Within HSE06-D3(BJ)//r2SCAN+rVV10 with a ωB97M-V cluster correction, the etch step (*O)TiF3 + HF(g) → *OH + TiF4(g) (HF breaking the last Ti-O back bond; once the site has reacted with 2 HF; Ti in place of the reacting Si atom; the site also has a dative bond to *OH) on α-cristobalite SiO2(101) with 4.9 single silanols per nm² (1.63 nm² cell) (remark: not checked against measurements; a better way to the gas may need less) is found to have an energy required to desorb the volatile reaction product of 0.66 eV.